DFT results

Formula & Symmetry & Method & Mean electron mass [m_e] \\
\hline
La1 O8 Rb3 V2 & P2₁/m, no. 11 & r²SCAN & 14.00 \\
Cs1 Ge1 Lu1 Se3 & P2₁/m, no. 11 & r2SCAN+rVV10 & 0.43 \\
At3 Ir1 & C2/m, no. 12 & r2SCAN+rVV10 & 0.67 \\
C₁₂H₁₆Br₂O₂ & P1̄, no. 2 & r2SCAN+rVV10 & 11.00 \\
Cu1 Ga1 I4 & I4̄, no. 82 & r2SCAN+rVV10 & 0.88 \\
Rb3CuMg2Cl9 & C2/m & r2SCAN+rVV10 & 4.60 \\
Cu2 F6 Ni1 Rb2 & C2/m, no. 12 & r2SCAN+U & 0.73 \\
Ag1 Cu2 F8 Si1 & P1̄, no. 2 & r²SCAN & 24.00 \\
Cl2 F2 Os1 & Cmmm, no. 65 & r2SCAN+rVV10 & 5.00 \\
chalcopyrite ZnGeSb₂ & - & r2SCAN+rVV10 & 0.07 \\
Br4 Pb1 Ra1 & P4/mmm, no. 123 & r2SCAN+rVV10 & 0.39 \\
Rb2Au2SeS & Amm2 & r2SCAN+rVV10 & 0.42 \\